Calculated properties

compound; system; method; remark; E_seg (vs. middle of the film, negative = favorable) [eV per Ti]
isolated slab with 6 metal-atom layers built from bulk P21/c HfO2 in the (-111) orientation; with 2 H2O taken up on each face, doped with 1 Ti for Hf per 44 Å² cell, dopants in the outermost cation layer; r2SCAN+rVV10; this method missed its lab check; -0.155
isolated slab with 6 metal-atom layers built from bulk P21/c ZrO2 in the (001) orientation; 2×1, bare, 1 Ti for Zr per cell (54 Å²), dopants in the topmost cation layer; one-shot HSE06 on r2SCAN+rVV10 orbitals and geometries; the same calculation in r2SCAN+rVV10 missed its lab check; -0.887